Calculated properties

diamond-cubic Ge (space group Fd-3m), Al on Ge's site next to In on Ge's site, net spin 0 μB at charge 0 and 1 μB at charge -1
functional: HISS + one-dimensional multiphonon theory with HSE06 coupling
remark: the pair isn't bound at some charges; from an extrapolated curve; other routes probably dominate; such values missed their lab check badly, and real capture can be far faster
direct nonradiative multiphonon electron capture cross section at T = 300 K, initial charge state 0: 2.4e-19 cm²

HfSiO4 (space group I41/amd), Ti on Hf's site next to a vacancy of Si, charge -1, spin 1/2, about C2v symmetry, nucleus: Si with 4 O at 1.62 to 1.64 Å, 3.36 Å from the atom with the most spin, mean of 2 alike
functional: DD-PBE0 on HSE06 geometries
Voronoi atomic spin population ρ: 0.000 electrons

diamond cubic Si (space group Fd-3m), Zn on Si's site next to interstitial Ni, charge 0, spin 1, about C3v symmetry, nucleus: Si with 4 Si at 2.35 to 2.37 Å, 4.3 Å from the atom with the most spin, mean of 6 alike
functional: HSE06
remark: the ground state is unsure; the isotropic part lacks core polarization
²⁹Si a_iso: -4.79 MHz
A_dip(²⁹Si) (A∥ = A_iso + 2A_dip): -1.14 MHz

titanium disilicide (TiSi2) (space group Cmcm, No. 63), Be atom occupying a Si lattice site (BeSi), lowest-energy inequivalent site, rich limits bounded by the elemental phases or spontaneous vacancy formation, competing compounds not considered
functional: r2SCAN
remark: not checked against measurements
solution energy of Be under Ti-rich conditions, relative to bulk Be: -0.84 eV
solution energy of Be under Si-rich conditions, relative to bulk Be: -0.13 eV

SnSiSSe in SnS-type monolayer form, Si and S up, Sn and Se down, PE phase, fixed FE cell
functional: PBEsol
remark: not checked against measurements; the gap closes away from the polar form, so it's sensitive to the k-mesh
ΔE vs. the polar structure: 645.60 meV per 4-atom cell

platinum dialuminide (PtAl2) (space group Fm-3m, No. 225), vacancy-assisted Li migration, Al-site species + V_Al pair, chemical-potential range cut off by elemental precipitation or spontaneous vacancies, stability against other compounds not imposed
functional: RPBE on r²SCAN geometries
remark: the same calculation in r2SCAN missed its lab check; diffusion in real samples may be far faster
Q with thermal equilibrium vacancies (Pt-rich limit): 1.66 eV
Q with thermal equilibrium vacancies (Al-rich limit): 2.98 eV

bare bixbyite Y2O3(111), C atom (in C3H9Si; bonded to 3 H and Si; one of 2 alike) of reacted SiMe3Cl (split into C3H9Si (on O and Y) and Cl (on Y)), coverage 0.52 per nm²
functional: r²SCAN ΔSCF on r²SCAN+rVV10 geometries
remark: not checked against measurements; other products may be lower
ΔE_B(C 1s) relative to C bound to one Si and 3 H in gaseous (CH3)3SiCl: -1.25 eV
initial-state term of the C 1s BE shift, ref. C bonded to 3 H and Si in gaseous SiMe3Cl: -0.32 eV
ΔE_FS, final-state part of the C 1s CLS referenced to C bound to 3 H and Si in gaseous (CH3)3SiCl: -0.93 eV

shorted ferroelectric capacitor with P4mm PbZr0.5Ti0.5O3(001) meeting the terminal Co plane of CoAl(001) at both interfaces, 16 cation planes thick, ending in (Zr,Ti)O2 below and PbO above, ordered alloy, CsCl-type CoAl strained to fit the film, abrupt single-domain model, polarized toward the top interface
functional: r²SCAN+rVV10
remark: not checked against measurements; sensitive to spin
electric field in the film perpendicular to the interfaces (positive in the polarisation direction): -3.2 MV/cm

β-ZrF4(-111) slab, reaction Zr* + 4 F* + 3 HI(g) → Zr vacancy + ZrFI3(g) + 3 HF(g) at a top Zr atom (originally bonded to 6 F), 1.80 nm² surface cell
functional: RPBE//r²SCAN+rVV10
remark: r2SCAN+rVV10 missed its lab check on which materials etch
overall reaction energy per removed atom: 1.59 eV

gas-phase reaction GeH4 + CH3CH2OH → GeH3OCH2CH3 + H2
functional: transition-state theory with Eckart tunneling on ωB97M-V//ωB97X-D3(BJ)
remark: this method missed its lab check on rates
common logarithm of the high-pressure limiting rate coefficient in cm³ molecule⁻¹ s⁻¹ at 100 °C: -37.2
common logarithm of the high-pressure limiting rate coefficient in cm³ molecule⁻¹ s⁻¹ at 200 °C: -32.2
common logarithm of the high-pressure limiting rate coefficient in cm³ molecule⁻¹ s⁻¹ at 300 °C: -28.8
common logarithm of the high-pressure limiting rate coefficient in cm³ molecule⁻¹ s⁻¹ at 400 °C: -26.4

CH3CH(CH3)OH adsorbed on Mo(110) precovered with 10.7 F per nm², 1.12 nm² cell
functional: r²SCAN+rVV10//rev-vdW-DF2
remark: the same calculation in rev-vdW-DF2 missed its lab check on clean surfaces; the layer has a lower arrangement that the search missed
binding energy to the surface (negative if bound): -1.53 eV
adsorption energy difference from the bare surface (positive if weaker): -0.34 eV

θ-alumina (space group C2/m, No. 12), defect pair of a Si atom occupying an Al lattice site and an interstitial H atom (Si_Al–H_i), charge 0, C1 symmetry, local vibrational mode: the 3rd highest of 3, a bend or wag of H across its bonds to Si and Al
functional: RPBE at r²SCAN's lattice
harmonic wavenumber: 1277 cm^-1